Computed values

formula  case  functional  remark  result
hydroxylated α-cristobalite SiO$_2$(101) with 4.9 single silanols per nm²  reaction O-H* + WF6 → O-WF5* + HF (first ligand exchange), slab model with a 1.63 nm² lateral cell  r²SCAN+rVV10  -  d(H–F) at the TS (bond formed) 1.52 angstrom; d(W–O) at the TS (bond formed) 1.98 angstrom; TS bond length of the O–H bond that is cleaved 1.02 angstrom; TS bond length of the W–F bond that is cleaved 2.01 angstrom; lower bound on the TS imaginary frequency 122 cm⁻¹
amorphous InGaZnO$_4$ with 6.9 OH/nm²  reaction O-H* + O-MoF5* → (O)2MoF4* + HF (later ligand exchange; following O-H* + MoF6 → O-MoF5* + HF; the grafted Mo is bonded to one O and one OH of the surface), slab model with a 1.16 nm² lateral cell  r²SCAN+rVV10  one patch of a glass that a learned potential made  d(H–F) at the TS (bond formed) 1.25 angstrom; TS bond length of the O–H bond that is cleaved 1.12 angstrom; TS bond length of the Mo–F bond that is cleaved 2.30 angstrom; lower bound on the TS imaginary frequency 528 cm⁻¹
β-Si$_3$N$_4$(0001) with mixed OH/NH termination (6.0 and 6.0 groups per nm², respectively)  reaction O-H* + MoF6 → O-MoF5* + HF, 1.50 nm² of surface per supercell  r²SCAN+rVV10  the slab has a lower form  d$_{TS}$(H–F) of the bond formed in the reaction 1.14 angstrom; d$_{TS}$(Mo–O) of the bond formed in the reaction 2.01 angstrom; d$_{TS}$(O–H) of the bond cleaved in the reaction 1.21 angstrom; d$_{TS}$(Mo–F) of the bond cleaved in the reaction 2.34 angstrom; lower limit of the transition-state imaginary frequency 509 cm⁻¹; zero-point energy difference between the transition state and the separated reactants -0.08 eV
otherwise hydrogen-covered (0001) face of 4H-SiC with bilayer steps  reaction H(g) + F* → HF(g) (abstraction by a radical) at a surface C atom at a step's edge, with an H-terminated C neighbour, 2.62 nm² supercell  r²SCAN+rVV10  -  d(H–F) at the TS (bond formed) 1.40 angstrom; TS bond length of the C–F bond that is cleaved 1.67 angstrom; lower bound on the TS imaginary frequency 1193 cm⁻¹
amorphous HfO$_2$ surface with 6.7 F atoms per nm²  reaction F* + aniline → NHPh* + HF, 1.19 nm² of surface per supercell  r²SCAN+rVV10  one patch of a glass that a learned potential made; the slab has a lower form  d$_{TS}$(H–F) of the bond formed in the reaction 0.94 angstrom; d$_{TS}$(N–Hf) of the bond formed in the reaction 2.46 angstrom; d$_{TS}$(H–N) of the bond cleaved in the reaction 2.26 angstrom; d$_{TS}$(F–Hf) of the bond cleaved in the reaction 2.34 angstrom; lower limit of the transition-state imaginary frequency 291 cm⁻¹; zero-point energy difference between the transition state and the separated reactants 0.00 eV